Computed values

| compound | symmetry | theory | result |
|---|---|---|---|
| Ga2SbOCl7 | P21/m | HSE | computed band gap 5.00 eV |
| intermetallic La5Zn3 | P4/mmm, no. 123 | r²SCAN | magnetic moment per atom 0.18 μB per atom |
| intermetallic BaAu2Bi4 | P42/mnm, no. 136 | r2SCAN+rVV10 | volume-normalized absorption cross section of a small nanosphere in water (400–700 nm) 12 μm²/μm³; volume-normalized absorption cross section of a small nanosphere in water (700–1350 nm) 3.9 μm²/μm³ |
| Ta4NbRu | Cmmm | r²SCAN | bulk modulus 223 GPa |
| Pb8Y6OF32 | R-3, no. 148 | r2SCAN shifted to the HSE06 gap + SOC | refractive index for 589 nm light polarised normal to the c axis 1.79; RI at 589 nm (along c) 1.80 |
| intermetallic Ni2PdAl3 | P4/mmm, no. 123 | r²SCAN | computed band gap 0.00 eV |
| C15H14N2O2 | P-1, no. 2 | r2SCAN + SOC | r²SCAN bandgap including SOC 3.59 eV |
| platinum cadmium germanide (Pt5CdGe) | P4/mmm, no. 123 | r²SCAN | volume-normalized absorption cross section of a small nanosphere in water (400–700 nm) 14 μm²/μm³; volume-normalized absorption cross section of a small nanosphere in water (700–1350 nm) 4.5 μm²/μm³ |
| Ta3WTe2S6 | Imm2 | r2SCAN+rVV10 | interband contribution to ε2 at 3 eV 8.5; interband contribution to ε2 at 5 eV 11 |
| intermetallic V3Fe4Al | Pmmm, no. 47 | r²SCAN | shortest V–Fe distance 2.48 Å; shortest Fe–Al distance 2.54 Å |
| silver bismuth sulfide (AgBi5S8) | F-43m, no. 216 | r2SCAN+rVV10 | computed lowest direct bandgap 1.85 eV; computed electronic band gap Eg with SOC included 1.19 eV |
| intermetallic ScHf2Zr4Ti | P4/mmm, no. 123 | r²SCAN | mean Bader effective charge QB of Sc 1.21 e; mean Bader effective charge QB of Hf -0.86 e; mean Bader effective charge QB of Zr 0.04 e; mean Bader effective charge QB of Ti 0.37 e |
| strontium palladium iridium oxide (SrPdIrO6) | P-31c, no. 163 | r²SCAN | O quadrupolar coupling constant CQ (absolute value) 5.19 MHz; O NQR frequency ν_NQR (highest line) 1.42 MHz |
| intermetallic La4PdPt3 | Pmm2, no. 25 | r²SCAN | rigidity modulus 21.0 GPa; tensile modulus 58.2 GPa; Poisson ratio 0.38; mass density 10.2 g/cm^3; K 84.1 GPa; Ranganathan–Ostoja-Starzewski anisotropy index 0.70 |
| potassium sodium lithium iodide (K2NaLiI4) | Imma, no. 74 | r2SCAN+rVV10 | mean Bader effective charge QB of K 0.82 e; mean Bader effective charge QB of Na 0.87 e; mean Bader effective charge QB of Li 0.92 e; mean Bader effective charge QB of I -0.86 e |
| CrP4O11 | P21/c, no. 14 | r2SCAN+U | local magnetic moment on Cr 3.15 μ_B |
| yttrium iron carbide (Y3FeC4) | Immm, no. 71 | r²SCAN | magnetic moment per atom 0.00 μB per atom |
| intermetallic Rh2ZrGa | Fm-3m, no. 225 | r²SCAN | unscreened plasma energy of the conduction electrons 4.17 eV; lowest plasmon energy 14.75 eV; solar absorptance αs (opaque) 53 %; VLT (10 nm film) 34 %; average imaginary part of the interband relative permittivity (800–2500 nm) 15 |
| C18H12Cl3OP | P-1 | r²SCAN | r2SCAN Eg w/o SOC 3.75 eV |
| intermetallic AgZnGa | I4mm, no. 107 | r²SCAN | n(Ga 4p) per atom summed over filled states 2.7; mean energy of the filled gallium 4p states measured from the Fermi level -3.72 eV |
| La5Ni2Ga | I4/mcm | r²SCAN | Bader volume averaged over La sites 26.8 Å³; Bader volume averaged over Ni sites 23.7 Å³; Bader volume averaged over Ga sites 33.6 Å³ |
| gamma-brass Co2Zn11 | - | r²SCAN | interband contribution to ε2 at 0.5 eV 29; interband contribution to ε2 at 0.75 eV 30; interband contribution to ε2 at 1 eV 27; interband contribution to ε2 at 1.25 eV 30; interband contribution to ε2 at 1.5 eV 45; interband contribution to ε2 at 2 eV 36 |
| thallium iron tin chloride (TlFe2SnCl8) | P1, no. 1 | r2SCAN+U+rVV10 | TCW -53 K |
| LaCoRuSi2 | I-4m2 | r²SCAN | interband contribution to ε2 at 3 eV 10; interband contribution to ε2 at 5 eV 7.7 |
| yttrium aluminum nitride (Y6Al2N) | Fm-3m, no. 225 | r²SCAN | cell volume per atom 24.6 A^3/atom |
| Y2IrPt3Ge4 | P-4m2 | r²SCAN | cell volume per atom 18.1 A^3/atom |
| ZnH2Cl2 | P42/mmc, no. 131 | r2SCAN+rVV10 | Bader volume averaged over Zn sites 12.4 Å³; Bader volume averaged over H sites 9.0 Å³; Bader volume averaged over Cl sites 30.1 Å³ |
| AgCu(SO4)2 | R-3 | r²SCAN | mn* parallel to the (001) plane 4.4 m_e; effective mass of electrons along the crystallographic c axis 2.3 m_e |
| strontium copper cobalt oxide (Sr2Cu2CoO7) | P1, no. 1 | r2SCAN+U | shortest Co–O distance 1.74 Å; shortest Cu–O distance 1.83 Å; shortest Sr–O distance 2.51 Å |
| intermetallic ScCoAl4 | Pmma, no. 51 | r²SCAN | volume-normalized absorption cross section of a small nanosphere in water (400–700 nm) 12 μm²/μm³; volume-normalized absorption cross section of a small nanosphere in water (700–1350 nm) 3.0 μm²/μm³ |
| intermetallic Y2NiPtBi2 | Pm, no. 6 | r²SCAN | DOS at EF 0.004 per eV per atom |
| praseodymium zinc arsenide (PrZn3As3) | P63/mmc, no. 194 | r²SCAN | ΔE(VB1–VB2) 0.00 eV |